First-principles data

Crystal, System, Theory, Remark, Log10 of an upper bound on the high-pressure rate constant in s⁻¹ (200 °C), Log10 of an upper bound on the high-pressure rate constant in s⁻¹ (300 °C), Log10 of an upper bound on the high-pressure rate constant in s⁻¹ (400 °C)
the gas-phase reaction Li(NMe2) → Li + NMe2, -, a collision-limit estimate on ωB97M-V//PBE0-D3(BJ), not checked against measurements, -10.0, -5.4, -2.1
gas-phase reaction In(NH2)2(NMe2) → In(NH2)(NMe2) + NH2, -, a collision-limit estimate on PBE0-D3(BJ), not checked against measurements, -12.7, -7.2, -3.4
the gas-phase reaction SiPhCl3 → SiCl3 + Ph, -, a collision-limit estimate on PBE0-D3(BJ), not checked against measurements, -26.1, -18.1, -12.6
the gas-phase reaction ReCp(CO)2(py) → ReCp(CO)2 + pyridine, py: pyridine, a collision-limit estimate on PBE0-D3(BJ), not checked against measurements, -2.1, 1.5, 4.1